## non-crystalline Al2O3 with 7.2 surface OH groups per square nanometer, reaction [CH3S]* + MoCl5 → Cl* + [CH3S]MoCl4 at a full inhibitor layer of methanethiol (bound by MeSH + OH* → CH3S* + H2O; 4.5 per nm²), less one molecule per cell,, 1.11 nm² cell
HSE06-D3(BJ)//r2SCAN+rVV10 results
remark: not checked against measurements; an unconfirmed saddle; one patch of a glass that a learned potential made; the slab has a lower form
energy of the transition state with respect to the separated reactants: -1.53 eV
activation barrier relative to the adsorbed state: 0.42 eV

## single gas-phase pair of neutral Mn and Ta atoms, lowest electronic state found, relative to the separate atoms
scalar-relativistic PBE0 results
remark: not checked against measurements; lacks spin-orbit coupling, which matters here
two-body interaction energy at 1 Å separation: 119.0 eV
two-body interaction energy at 1.1 Å separation: 68.49 eV
two-body interaction energy at 1.2 Å separation: 38.57 eV
two-body interaction energy at 1.3 Å separation: 20.84 eV
two-body interaction energy at 1.4 Å separation: 10.58 eV
two-body interaction energy at 1.5 Å separation: 4.925 eV